DFT results

Crystal, Space group, Case, Theory, Remark, Result
2H-MoS2, No. 194, "substitutional Sc impurity at the Mo site (ScMo), with the pure elements as reservoirs", rev-vdW-DF2 with HSE06 band edges, not checked against measurements, energy of defect formation with the Fermi level at the gap centre -0.35 eV; q minimizing the formation energy E_f(q) at EF = Eg/2 above the VBM -1 e
anatase TiO2, -, "substitutional B impurity at the Ti site (BTi), with the pure elements as reservoirs", r2SCAN with HSE06 band edges, not checked against measurements, energy of defect formation with the Fermi level at the gap centre 5.36 eV; q minimizing the formation energy E_f(q) at EF = Eg/2 above the VBM -1 e
wurtzite InN, P63mc, "interstitial B, with the pure elements as reservoirs", HSE06, an unsure finite-size correction; a lower state may be missing; not checked against measurements, "energy of defect formation with the Fermi level at the gap centre -1.59 eV; q minimizing the formation energy E_f(q) at EF = Eg/2 above the VBM 3 e; E_f(q = +3, EF = E_VBM) -2.60 eV"
zinc-blende ZnSe, F-43m, "Co on Zn's site, with the pure elements as reservoirs", r2SCAN with HSE06 band edges, not checked against measurements, energy of defect formation with the Fermi level at the gap centre 1.09 eV; q minimizing the formation energy E_f(q) at EF = Eg/2 above the VBM 0.00 e
GaAl7N8, Cm, "Ni on Al's site, an ordered alloy, on the 2a site with 4 N neighbours at a mean 1.90 Å, with the pure elements as reservoirs", r2SCAN with HSE06 band edges, not checked against measurements, energy of defect formation with the Fermi level at the gap centre 4.91 eV; q minimizing the formation energy E_f(q) at EF = Eg/2 above the VBM -1 e
4H-SiC, No. 186, "substitutional O impurity at the C site (OC), on the 2b site with 4 Si neighbours at a mean 1.88 Å, with the pure elements as reservoirs", r2SCAN with HSE06 band edges, not checked against measurements, energy of defect formation with the Fermi level at the gap centre -1.33 eV; q minimizing the formation energy E_f(q) at EF = Eg/2 above the VBM 2 e
bixbyite In2O3, -, "Pd interstitial (Pd_{i}), with the pure elements as reservoirs", rev-vdW-DF2 with HSE06 band edges, a lower state may be missing; not checked against measurements, energy of defect formation with the Fermi level at the gap centre 2.18 eV; q minimizing the formation energy E_f(q) at EF = Eg/2 above the VBM 2 e
ordered Sc0.125Al0.875N, No. 8, "substitutional Co impurity at the Sc site (CoSc), an ordered alloy, with the pure elements as reservoirs", r2SCAN with HSE06 band edges, not checked against measurements, energy of defect formation with the Fermi level at the gap centre 4.40 eV; q minimizing the formation energy E_f(q) at EF = Eg/2 above the VBM 0.00 e
GaP (gallium phosphide), -, "substitutional H impurity at the P site (HP), with the pure elements as reservoirs", r2SCAN with HSE06 band edges, not checked against measurements, energy of defect formation with the Fermi level at the gap centre 3.46 eV; q minimizing the formation energy E_f(q) at EF = Eg/2 above the VBM 0.00 e
As2Se3, No. 12, "substitutional Si impurity at the As site (SiAs), on the 4i site with 6 Se neighbours at a mean 2.68 Å, with the pure elements as reservoirs", rev-vdW-DF2 with HSE06 band edges, not checked against measurements, energy of defect formation with the Fermi level at the gap centre -0.27 eV; q minimizing the formation energy E_f(q) at EF = Eg/2 above the VBM 1 e
alpha-SnO, No. 129, "Cl interstitial (Cl_{i}), with the pure elements as reservoirs", HSE06, an unsure finite-size correction; a lower state may be missing; not checked against measurements, "energy of defect formation with the Fermi level at the gap centre 0.64 eV; q minimizing the formation energy E_f(q) at EF = Eg/2 above the VBM 1 e; E_f(q = +1, EF = E_VBM) 0.47 eV"
β-Ga2O3, No. 12, "Pd interstitial (Pd_{i}), with the pure elements as reservoirs", r2SCAN with HSE06 band edges, a lower state may be missing; not checked against measurements, energy of defect formation with the Fermi level at the gap centre 3.70 eV; q minimizing the formation energy E_f(q) at EF = Eg/2 above the VBM 1 e
MgO (magnesium oxide), -, "Pd interstitial (Pd_{i}), with the pure elements as reservoirs", HSE06, a lower state may be missing; a hybrid suits this metal reservoir poorly; not checked against measurements, "energy of defect formation with the Fermi level at the gap centre 9.21 eV; q minimizing the formation energy E_f(q) at EF = Eg/2 above the VBM 0.00 e; E_f(q = +3, EF = E_VBM) 3.92 eV; E_f(q = +2, EF = E_VBM) 4.14 eV; E_f(q = +1, EF = E_VBM) 6.18 eV; E_f(q = 0, EF = E_VBM) 9.21 eV"
h-BN, -, "substitutional Na impurity at the B site (NaB), with the pure elements as reservoirs", HSE06, not checked against measurements, "energy of defect formation with the Fermi level at the gap centre 8.23 eV; q minimizing the formation energy E_f(q) at EF = Eg/2 above the VBM -1 e; E_f(q = +1, EF = E_VBM) 7.90 eV; E_f(q = 0, EF = E_VBM) 8.33 eV; E_f(q = -1, EF = E_VBM) 10.99 eV; E_f(q = -2, EF = E_VBM) 14.42 eV"
LiNbO3-type TaLiO3, -, "N interstitial (N_{i}), with the pure elements as reservoirs", r2SCAN with HSE06 band edges, a lower state may be missing; not checked against measurements, energy of defect formation with the Fermi level at the gap centre 4.42 eV; q minimizing the formation energy E_f(q) at EF = Eg/2 above the VBM 0.00 e
monoclinic HfO2, P21/c, "F on O's site, on the 4e site with 3 Hf + 1 O neighbours at a mean 2.19 Å, with the pure elements as reservoirs", rev-vdW-DF2 with HSE06 band edges, not checked against measurements, energy of defect formation with the Fermi level at the gap centre -0.59 eV; q minimizing the formation energy E_f(q) at EF = Eg/2 above the VBM 1 e
ZnInGaO4 (zinc indium gallium oxide), No. 160, "substitutional Hf impurity at the Ga site (HfGa), with the pure elements as reservoirs", r2SCAN with HSE06 band edges, not checked against measurements, energy of defect formation with the Fermi level at the gap centre -4.88 eV; q minimizing the formation energy E_f(q) at EF = Eg/2 above the VBM 1 e
α-GeSe, -, "F interstitial (F_{i}), with the pure elements as reservoirs", r2SCAN+rVV10 with HSE06 band edges, a lower state may be missing; not checked against measurements, energy of defect formation with the Fermi level at the gap centre -2.42 eV; q minimizing the formation energy E_f(q) at EF = Eg/2 above the VBM 1 e
inverse spinel SnZn2O4, No. 91, "substitutional Y impurity at the Zn site (YZn), on the 4c site with 4 O neighbours at a mean 1.99 Å, with the pure elements as reservoirs", HSE06, a hybrid suits this metal reservoir poorly; not checked against measurements, "energy of defect formation with the Fermi level at the gap centre -5.48 eV; q minimizing the formation energy E_f(q) at EF = Eg/2 above the VBM 1 e; E_f(q = +1, EF = E_VBM) -7.14 eV"
zincblende Ge0.5Si0.5, -, "substitutional Ag impurity at the Ge site (AgGe), with the pure elements as reservoirs", HSE06, not checked against measurements, "energy of defect formation with the Fermi level at the gap centre 2.85 eV; q minimizing the formation energy E_f(q) at EF = Eg/2 above the VBM -1 e; E_f(q = +1, EF = E_VBM) 2.71 eV; E_f(q = 0, EF = E_VBM) 2.88 eV; E_f(q = -1, EF = E_VBM) 3.40 eV; E_f(q = -2, EF = E_VBM) 4.30 eV"
gallium arsenide, -, "bromine on the arsenic site, each chemical potential set to the energy per atom of the pure element", r2SCAN with HSE06 band edges, not checked against measurements, energy of defect formation with the Fermi level at the gap centre 1.26 eV; q minimizing the formation energy E_f(q) at EF = Eg/2 above the VBM 2 e
BiSbTe3, No. 10, "substitutional Zr impurity at the Bi site (ZrBi), an ordered alloy, with the pure elements as reservoirs", HSE06, an unsure finite-size correction; a hybrid suits this metal reservoir poorly; not checked against measurements, "energy of defect formation with the Fermi level at the gap centre -2.06 eV; q minimizing the formation energy E_f(q) at EF = Eg/2 above the VBM 1 e; E_f(q = +1, EF = E_VBM) -2.37 eV"
ordered Ge0.25Si0.75, No. 115, "substitutional Te impurity at the Ge site (TeGe), an ordered alloy, with the pure elements as reservoirs", rev-vdW-DF2 with HSE06 band edges, not checked against measurements, energy of defect formation with the Fermi level at the gap centre 1.83 eV; q minimizing the formation energy E_f(q) at EF = Eg/2 above the VBM 2 e
ordered Hf0.5Zr0.5O2, No. 4, "substitutional Al impurity at the Zr site (AlZr), an ordered alloy, with the pure elements as reservoirs", r2SCAN with HSE06 band edges, not checked against measurements, energy of defect formation with the Fermi level at the gap centre 3.37 eV; q minimizing the formation energy E_f(q) at EF = Eg/2 above the VBM -1 e
Al5Y3O12 garnet, -, "substitutional C impurity at the Al site (CAl), on the 24d site with 4 O neighbours at a mean 1.77 Å, with the pure elements as reservoirs", rev-vdW-DF2 with HSE06 band edges, not checked against measurements, energy of defect formation with the Fermi level at the gap centre 6.07 eV; q minimizing the formation energy E_f(q) at EF = Eg/2 above the VBM 1 e
Ge, -, "vanadium at a substitutional site, with the pure elements as reservoirs", rev-vdW-DF2 with HSE06 band edges, an unsure finite-size correction; not checked against measurements, energy of defect formation with the Fermi level at the gap centre 1.94 eV; q minimizing the formation energy E_f(q) at EF = Eg/2 above the VBM -1 e
cubic Y2O3, Ia-3, "C on Y's site, on the 24d site with 6 O neighbours at a mean 2.28 Å, with the pure elements as reservoirs", r2SCAN with HSE06 band edges, not checked against measurements, energy of defect formation with the Fermi level at the gap centre 9.12 eV; q minimizing the formation energy E_f(q) at EF = Eg/2 above the VBM 1 e
2H-WSe2, -, "substitutional Ag impurity at the W site (AgW), with the pure elements as reservoirs", HSE06, a lower state may be missing; a hybrid suits this metal reservoir poorly; not checked against measurements, "energy of defect formation with the Fermi level at the gap centre 5.71 eV; q minimizing the formation energy E_f(q) at EF = Eg/2 above the VBM -1 e; E_f(q = 0, EF = E_VBM) 5.84 eV; E_f(q = -1, EF = E_VBM) 6.46 eV"
ordered In0.125Al0.875N, No. 8, "substitutional Ti impurity at the Al site (TiAl), an ordered alloy, on the 4b site with 4 N neighbours at a mean 1.90 Å, with the pure elements as reservoirs", rev-vdW-DF2 with HSE06 band edges, not checked against measurements, energy of defect formation with the Fermi level at the gap centre 0.04 eV; q minimizing the formation energy E_f(q) at EF = Eg/2 above the VBM 1 e
C, Fd-3m, "interstitial Ag, with the pure elements as reservoirs", HSE06, a lower state may be missing; not converged with the cell's size; not checked against measurements, "energy of defect formation with the Fermi level at the gap centre 25.04 eV; q minimizing the formation energy E_f(q) at EF = Eg/2 above the VBM 0.00 e; E_f(q = +1, EF = E_VBM) 22.87 eV; E_f(q = 0, EF = E_VBM) 25.04 eV; E_f(q = -1, EF = E_VBM) 28.61 eV"
corundum (Al2O3), -, "N interstitial (N_{i}), with the pure elements as reservoirs", r2SCAN with HSE06 band edges, a lower state may be missing; not checked against measurements, energy of defect formation with the Fermi level at the gap centre 7.19 eV; q minimizing the formation energy E_f(q) at EF = Eg/2 above the VBM -1 e
wurtzite CdS, No. 186, "substitutional Ge impurity at the Cd site (GeCd), with the pure elements as reservoirs", r2SCAN+rVV10 with HSE06 band edges, not checked against measurements, energy of defect formation with the Fermi level at the gap centre 1.41 eV; q minimizing the formation energy E_f(q) at EF = Eg/2 above the VBM 2 e